Q: What does HSE06 on r²SCAN geometries give for an In atom (bonded to 5 O; to 6 O without the defect; 2.64 Å from the defect) at interstitial H (charge -1; as H on metal; nearest metals Ga at 1.5 Å, Zn at 2.5 Å, In at 2.6 Å, Zn at 2.9 Å and In at 3.3 Å) in a-InGaZnO4 model prepared by cooling at 270 K/ps (remark: such values missed their lab check, which had only other elements; a learned potential made the glass; usually not the lowest form at this charge)?
A: The quadrupole coupling C_Q of ¹¹⁵In is 285 MHz.